Calculated properties

When InGaTe3 (C2, #5) is calculated with HSE06, the shortest distance between two atoms is 2.557 Å.
We ran HSE06 on K2Na2ThO4 (C2/m, #12) and found that its shortest distance between two atoms is 2.279 Å.
When Pd2Au6Al (C2/m, #12) is calculated with r²SCAN, the shortest distance between two atoms is 2.507 Å.
We ran r²SCAN on La3Co2Ni4 (C2/m) and found that its shortest distance between two atoms is 2.271 Å.
We ran PBEsol on the (10-11) surface of Mn3Sn2 (R-3m) (17.8 Å film) (remark: not the ground state; doubtful: the cells may be in different spin or electronic states, so their differences needn't come from the stated change) and found that its shortest distance between two atoms is 2.242 Å.
When La3GaSi (P21/m) is calculated with PBEsol, the shortest distance between two atoms is 2.552 Å.
When Mg2Zn3SSe4 (Cm) is calculated with HSE06, the shortest distance between two atoms is 2.365 Å.
When Ba3Ga2Si4 (C2/m) is calculated with r²SCAN, the shortest distance between two atoms is 2.381 Å.